Computed values

- Al(CH3)2Cl adsorbed on Al-terminated γ-TiAl(110) precovered with 3.7 CH3CH(CH3)O per nm², supercell area of 1.37 nm²: RPBE//rev-vdW-DF2 (remark: the same calculation in rev-vdW-DF2 missed its lab check on clean surfaces; an adsorbed state may be short-lived; the search may have missed a lower arrangement of the layer; it binds differently on the clean surface) change in adsorption energy relative to the clean surface (positive = weaker binding) 0.92 eV
- Si2Cl6 adsorbed on Co/Si-terminated CoSi(100) precovered with 3.4 PF3 per nm², 1.17 nm² cell: rev-vdW-DF2 (remark: this method missed its lab check on clean surfaces; an adsorbed state may be short-lived) change in adsorption energy relative to the clean surface (positive = weaker binding) 0.69 eV
- Mo(C6H6)2 adsorbed on Si-terminated tetragonal MoSi2(112) precovered with 19.4 Mo per nm², 1.65 nm² cell: RPBE//rev-vdW-DF2 (remark: the same calculation in rev-vdW-DF2 missed its lab check on clean surfaces; the surface itself rearranges; an adsorbed state may be short-lived; it binds differently on the clean surface) change in adsorption energy relative to the clean surface (positive = weaker binding) -3.80 eV
- (CH<sub>3</sub>)<sub>3</sub>CNH<sub>2</sub> adsorbed on the (111) face of rhodium with an existing adlayer of 1.9 EtCp/nm², supercell area of 1.57 nm²: RPBE//rev-vdW-DF2 (remark: the same calculation in rev-vdW-DF2 missed its lab check on clean surfaces; the clean surface's cell may differ in width) change in adsorption energy relative to the clean surface (positive = weaker binding) 0.14 eV
- adsorbed BH<sub>2</sub> on Mo(321) with preadsorbed (CH<sub>3</sub>)<sub>3</sub>CN at 3.0 per nm², supercell area of 1.67 nm²: optB88-vdW//rev-vdW-DF2 (remark: the same calculation in rev-vdW-DF2 missed its lab check on clean surfaces; the layer rearranges into a lower form than its reference; the search may have missed a lower arrangement of the layer; the clean surface's cell may differ in width) change in adsorption energy relative to the clean surface (positive = weaker binding) -0.22 eV
- MoF<sub>5</sub>/Mo<sub>3</sub>Si(110) (Si termination, N(CH<sub>3</sub>)<sub>2</sub> precoverage 3.0 nm⁻²), supercell area of 1.35 nm²: RPBE//rev-vdW-DF2 (remark: the same calculation in rev-vdW-DF2 missed its lab check on clean surfaces; the layer rearranges into a higher form than its reference, and a lower one may exist; an adsorbed state may be short-lived) change in adsorption energy relative to the clean surface (positive = weaker binding) 0.61 eV
- SiH<sub>3</sub>N(CH<sub>3</sub>)<sub>2</sub> adsorbed on the Ni/Si-terminated (111) surface of NiSi precovered with 1.9 Me-amd per nm², 1.54 nm² cell, Me-amd: N,N'-dimethylacetamidinate: r2SCAN+rVV10//rev-vdW-DF2 (remark: the same calculation in rev-vdW-DF2 missed its lab check on clean surfaces; the layer rearranges into a higher form than its reference, and a lower one may exist; an adsorbed state may be short-lived; it may split as it lands; the search may have missed a lower arrangement of the layer; the clean surface's cell may differ in width; it binds differently on the clean surface) change in adsorption energy relative to the clean surface (positive = weaker binding) 0.23 eV
- H<sub>2</sub> adsorbed on Ru(10-15) in the presence of 2.4 preadsorbed ethylbenzene molecules per nm², 1.69 nm² cell, PhEt: ethylbenzene: optB88-vdW//rev-vdW-DF2 (remark: the same calculation in rev-vdW-DF2 missed its lab check on clean surfaces; an adsorbed state may be short-lived; it may split as it lands; the clean surface's cell may differ in width; it binds differently on the clean surface) change in adsorption energy relative to the clean surface (positive = weaker binding) 0.44 eV
- CH2C(C)CH adsorbed on Al-terminated RuAl(100) precovered with 1.9 tmm per nm², 1.07 nm² cell, tmm: trimethylenemethane: r2SCAN+rVV10//rev-vdW-DF2 (remark: the same calculation in rev-vdW-DF2 missed its lab check on clean surfaces) change in adsorption energy relative to the clean surface (positive = weaker binding) -0.13 eV
- Ta(CH<sub>3</sub>)<sub>3</sub>Cl<sub>2</sub> on Si-terminated TaSi<sub>2</sub>(10-12) with 13.8 H atoms per nm² preadsorbed, supercell area of 1.53 nm²: r2SCAN+rVV10//rev-vdW-DF2 (remark: the same calculation in rev-vdW-DF2 missed its lab check on clean surfaces; it binds differently on the clean surface) change in adsorption energy relative to the clean surface (positive = weaker binding) 0.64 eV
- CH<sub>3</sub> on Cp-precovered Ir(211) (1.6 Cp/nm²), supercell area of 1.82 nm²: rev-vdW-DF2 (remark: this method missed its lab check on clean surfaces; the clean surface's cell may differ in width) change in adsorption energy relative to the clean surface (positive = weaker binding) 0.12 eV
- AlH(CH3) adsorbed on Al/Sc-terminated Al3Sc(111) precovered with 3.0 (Cp) per nm², 2.03 nm² cell: RPBE//rev-vdW-DF2 (remark: the same calculation in rev-vdW-DF2 missed its lab check on clean surfaces; the surface itself rearranges; an adsorbed state may be short-lived; may include a further rebuilding of the surface; the clean surface's cell may differ in width) change in adsorption energy relative to the clean surface (positive = weaker binding) 0.38 eV
- SiH2I2 adsorbed on Si-terminated MnP-type RhSi(011) (axes b < a < c) precovered with 8.8 Cl per nm², 1.58 nm² cell: RPBE//rev-vdW-DF2 (remark: the same calculation in rev-vdW-DF2 missed its lab check on clean surfaces; an adsorbed state may be short-lived; it may split as it lands; it binds differently on the clean surface) change in adsorption energy relative to the clean surface (positive = weaker binding) 1.19 eV
- Ni(EtCp)2 adsorbed on Al/Ni-terminated NiAl(110) precovered with 1.8 CH3CH(CH2)CH3 per nm², supercell area of 1.64 nm²: r2SCAN+rVV10//rev-vdW-DF2 (remark: the same calculation in rev-vdW-DF2 missed its lab check on clean surfaces; it binds differently on the clean surface) change in adsorption energy relative to the clean surface (positive = weaker binding) 0.30 eV
- SiH<sub>3</sub> on silicon-terminated CoSi<sub>2</sub>(111) with a pre-existing N,N′-diisopropylacetamidinate (iPr-amd) coverage of 1.3 per nm², 1.49 nm² cell, iPr-amd: N,N'-diisopropylacetamidinate: r2SCAN+rVV10//rev-vdW-DF2 (remark: the same calculation in rev-vdW-DF2 missed its lab check on clean surfaces; the clean surface's cell may differ in width) change in adsorption energy relative to the clean surface (positive = weaker binding) 0.08 eV
- NbCl5 adsorbed on Si-terminated NbSi2(10-12) precovered with 13.7 Si per nm², 1.53 nm² cell: r2SCAN+rVV10//rev-vdW-DF2 (remark: the same calculation in rev-vdW-DF2 missed its lab check on clean surfaces; a ligand has nearly left the adsorbed molecule; it may split as it lands; the layer has a lower arrangement that the search missed; the clean surface was searched harder than the layer) change in adsorption energy relative to the clean surface (positive = weaker binding) 0.95 eV